DFT results

PET-OMat-S (machine-learned potential) predicts that Na2CuTiS4 (No. 187) has a shear modulus (Hill average) of 13.76 GPa, a Young's modulus (Hill average) of 37.09 GPa, an elastic constant C11 of 78.22 GPa, an elastic constant C12 of 59.19 GPa, an elastic constant C13 of 16.76 GPa and an elastic constant C33 of 51.02 GPa. DFT-r2SCAN gives a (110)-oriented zinc blende Si0.5Ge0.5 surface (No. 216) (9.8 Å layer with hydrogen surface passivation) an electron affinity of 3.33 eV. DFT-r2SCAN predicts that Co (Fm-3m) has a magnetic moment of 1.81 μB/atom. Experimentally, Co (Fm-3m) has a saturation moment per atom of 1.74 μB (fcc, saturation magnetization). DFT-HSE06 predicts that a sheet of ZrSe2 has a calculated band gap of 1.05 eV. revPBE predicts that ordered In0.6Al0.2Ga0.2P (No. 8) (remark: doubtful: it includes the strain energy of another functional's geometry) has a formation energy of -0.35 eV/atom. DFT-r2SCAN predicts that Sc2BC2 (No. 69) has a density of states within about 0.4 eV of the Fermi level of 0.341 states/eV per atom. DFT-PBEsol predicts that S substituting for N (next to 3 Mo and 3 W) in WMo3N4 (P-6m2) (25% S) has a lattice constant a of 2.892 Å, a lattice constant c of 12.01 Å, a mean distance from the doped site to its 6 nearest neighbours of 2.482 Å and a change in volume per atom of 10.02 %. DFT-PBE gives v(As)× (site 2 of 3) in ordered InP0.25As0.75 (No. 156) (32-atom supercell, elemental reference states) a formation energy of 2.26 eV.